Calculated properties

We ran GGA-PBE on rhombohedral SnSiO$_3$ (R3m, No. 160) and found that its formation energy from the elements is -1.69 eV/atom.

When SiHS (P21/c) is calculated with r2SCAN meta-GGA, the formation energy from the elements is -0.37 eV/atom.

When hexagonal KBa$_2$Ga$_5$Si (P$\bar{6}$m2, No. 187) is calculated with r2SCAN meta-GGA, the formation energy from the elements is -0.41 eV/atom.

When rhombohedral Tm(OH)$_3$ (thulium(III) hydroxide) (R3c, No. 161) is calculated with optB86b-vdW, the ρ$_{calc}$ is 5.09 g cm⁻³ and the ΔE vs. competing phases is 60 meV/atom. In experiments on Tm(OH)3 (P63/m), the density is 6.28 g/cm³.

We ran HSE06 hybrid DFT on orthorhombic K$_2$NaSbS$_3$ (Cmc2$_1$, No. 36) and found that its calculated E$_{gap}$ is 3.47 eV.

We ran r2SCAN meta-GGA on ZrNi4Al8 (I4/mmm) and found that its formation energy from the elements is -0.61 eV/atom.

When cubic CsKZrF$_6$ (F$\bar{4}$3m, No. 216) is calculated with r2SCAN0, the calculated E$_g$^dir is 10.64 eV and the ρ$_{calc}$ is 3.20 g cm⁻³.

We ran GW (G0W0@r2SCAN) on tetragonal YOBr (yttrium oxide bromide) (P4/nmm, No. 129) and found that its calculated E$_{gap}$ is 6.71 eV.

When hexagonal Cs$_3$NiS$_3$ (P6$_3$/m, No. 176) is calculated with r2SCAN meta-GGA, the max. atomic moment is 1.48 μB, the magnetization is 0.00 T and the magnetic energy difference ΔE = E$_{other}$ − E$_{FM}$ (lowest-energy other order) is -3 meV per magnetic atom.

We ran r2SCAN meta-GGA on monoclinic Ni$_{10}$Rh$_3$H$_5$ (C2/m, No. 12) and found that its formation energy from the elements is 0.05 eV/atom.

We ran r2SCAN meta-GGA on rhombohedral GdTi$_3$(BO$_3$)$_4$ (R32, No. 155) and found that its magnetic moment per atom is 0.20 μB per atom.

When BaZn(CO3)2 (P63/m) is calculated with r2SCAN meta-GGA, the magnetic moment per atom is 0.00 μB per atom.

We ran r2SCAN linear response, mean field on BaFe2Se4 (I4/m) (transition: Néel) and found that its Néel temperature in the mean-field approximation (linear response) is 1921 K.

When monoclinic Li$_3$Mo$_4$O$_8$ (C2, No. 5) is calculated with r2SCAN+U, the calculated E$_g$^dir is 1.56 eV.

We ran HSE06 hybrid DFT on CaC2-type strontium dicarbide and found that its calculated E$_g$^dir is 3.80 eV.

We ran r2SCAN+rVV10 on inverse perovskite Ba$_3$SiO and found that its formation energy from the elements is -1.45 eV/atom.

When triclinic ScIn$_2$I$_7$ (P1, No. 1) is calculated with HSE06 hybrid DFT, the calculated E$_g$^dir is 2.90 eV.

When orthorhombic Li$_{11}$Sn$_3$ (Immm, No. 71) is calculated with GGA-PBE, the formation energy from the elements is -0.25 eV/atom.

When orthorhombic RbCu$_2$VS$_4$ (Ama2, No. 40) is calculated with r2SCAN meta-GGA, the magnetic moment per atom is 0.00 μB per atom.

When hexagonal SrAlSn (P6$_3$/mmc, No. 194) is calculated with r2SCAN meta-GGA, the ρ$_{calc}$ is 4.48 g cm⁻³, the E$_{coh}$ per atom is 3.41 eV/atom and the density of states at the Fermi energy is 0.164 per eV per atom.

When rhombohedral YMnPO (R$\bar{3}$m, No. 166) is calculated with r2SCAN meta-GGA, the formation energy from the elements is -2.16 eV/atom.

When Mg5TeO6(TeO3)2 (P1) is calculated with HSE06 hybrid DFT, the calculated E$_{gap}$ is 4.77 eV.

We ran r2SCAN+D4 on Bi2SeS2 (R3m) and found that its formation energy from the elements is -0.43 eV/atom.

We ran r2SCAN meta-GGA on hexagonal W$_3$Re$_3$Be$_2$Si (P$\bar{6}$2m, No. 189) and found that its B$_0$ is 301 GPa.